Calculated properties

* ZnO, V_Zn, 1×10²⁰ cm⁻³ of defects in the -2 charge state, neglecting phonon-carrier scattering: PBEsol (partly with r²SCAN force constants) + T-matrix and Boltzmann transport (remark: the same calculation in r2SCAN missed its lab check on dopants that give free carriers; the defect's scattering is probably a little low; a lower structure may have been missed; this charge state may not be the stable one; rough, as an atom is too loosely held to be harmonic) average inverse relaxation time for phonon-defect scattering at 1.5 THz 37 ns⁻¹, average inverse relaxation time for phonon-defect scattering at 2 THz 44 ns⁻¹, average inverse relaxation time for phonon-defect scattering at 3 THz 84 ns⁻¹, average inverse relaxation time for phonon-defect scattering at 4 THz 83 ns⁻¹
* β-Ga$_{2}$O$_{3}$, $\mathrm{As_{O}}$ defect, threefold-coordinated O site with two tetrahedral Ga neighbors, +1 charge state, free-carrier scattering neglected, defect concentration 1×10²⁰ cm⁻³: HSE06 (partly with r²SCAN force constants) + T-matrix and Boltzmann transport (remark: the same calculation in r2SCAN missed its lab check on dopants that give free carriers; the defect's scattering is probably a little low) average inverse relaxation time for phonon-defect scattering at 1.5 THz 5.2 ns⁻¹, average inverse relaxation time for phonon-defect scattering at 2 THz 99 ns⁻¹, average inverse relaxation time for phonon-defect scattering at 3 THz 120 ns⁻¹, average inverse relaxation time for phonon-defect scattering at 4 THz 130 ns⁻¹, average inverse relaxation time for phonon-defect scattering at 6 THz 110 ns⁻¹